Computed values

Mg2Al3InSe8 [R-3m]; HSE06; electron effective mass: 0.30 m_e
InCsBr2 [C2/c]; PBEsol; electron effective mass: 0.58 m_e
Au2AgK3Cl6 [C2/m]; HLE16; electron effective mass: 0.99 m_e
Cu2GeO2 [C2/c]; WC; electron effective mass: 0.50 m_e
Mg2SeTe [P4/mmm]; vdW-DF2; electron effective mass: 0.23 m_e
Ga3AlS4 [C2]; PBEsol; electron effective mass: 0.31 m_e
Zn3HgMg2S6 [P3m1]; TASK; electron effective mass: 0.34 m_e
Zn2Hg2CdS5 [Imm2]; LDA (remark: doubtful: the gap is so narrow that the bands may be inverted); electron effective mass: 0.05 m_e
Cu2ScYTe4 [P2/m]; r2SCAN; electron effective mass: 0.34 m_e
Zn3Mg2Se3TeS [Cm]; TASK; electron effective mass: 0.23 m_e
MoBiN3 [Pmc2_1]; LDA; electron effective mass: 0.97 m_e
LaCsS2 [P6_3/mmc]; rMS-RPBEl; electron effective mass: 0.64 m_e
Al2Ga2Ba2Se3S5 [P1]; PBEsol; electron effective mass: 0.36 m_e
Ga3BN2P2 [P-4m2]; r2SCAN; electron effective mass: 0.18 m_e
Li2NaF3 [I4/mmm]; r2SCAN; electron effective mass: 0.64 m_e
Al2Ga2N3P [Cmm2]; r2SCAN; electron effective mass: 0.25 m_e
Zn2HgBeS4 [R3m]; TASK; electron effective mass: 0.29 m_e
CsInI2 [C2/c]; r2SCAN; electron effective mass: 0.61 m_e
Ca4GeTe5 [I4]; HISS+SOC (remark: doubtful); electron effective mass: 0.30 m_e
CdAu2SiSe4 [I-42m]; LMBJ; electron effective mass: 0.07 m_e
PtSnS3Se [Cm]; MS-PBEl; electron effective mass: 0.50 m_e
CsHI2 [I4/mcm]; PBEsol; electron effective mass: 0.71 m_e
Zn3BeS4 [P-4m2]; r2SCAN+D4; electron effective mass: 0.25 m_e
Pb3Mg2S3Se2 [R-3m]; PBEsol; electron effective mass: 0.27 m_e